Q: What does rev-vdW-DF2 give for the reaction Co(tmeda)Cl* → CoCl* + tmeda* on Co/Si-terminated CoSi(100) (tmeda: tetramethylethylenediamine)?
A: The length of the breaking Co-N bond in the transition state is 3.87 Å, the magnitude of the TS imaginary frequency with the slab atoms held fixed is 59 cm⁻¹ and the net charge on the adsorbate at the saddle point (Bader partitioning) is -0.63 e.